Calculated properties

PET-OMat-S (machine-learned potential) predicts that trigonal ordered Hf₀.₅Zr₀.₅N (space group P3m1, trigonal) has a second-order elastic constant C44 of 114.2 GPa, a Poisson's ratio from the Hill-averaged bulk and shear moduli of 0.251, a speed of sound (longitudinal, polycrystalline) of 6.404 km/s, a S-wave velocity of the polycrystalline material of 3.692 km/s and a θD from elastic constants of 534.0 K.